Tl₃OCl (#194)
functional: HSE06
calculated band gap: 2.1 eV

Ag₃VS₄ (#215)
functional: r2SCAN
ΔEf: -0.5 eV per atom

Zr₅ZnSn₃ (#193)
functional: PBEsol
mean linear thermal expansion coefficient at 300 K (full QHA, PBEsol): 9.4 ppm/K
fraction of the positive thermal expansion canceled by negative-Grüneisen modes at 300 K (PBEsol): 0.0 %

BaAu₂GeSe₄ (#23)
functional: PBE
highest hole effective mass in any crystal direction: 2.26 m₀
hole DOS mass: 0.80 m₀
energy separation between the highest and second-highest valence bands at the VBM k-point: 0.90 eV
closest approach in energy of the top valence band to the next lower band around the VBM: 0.80 eV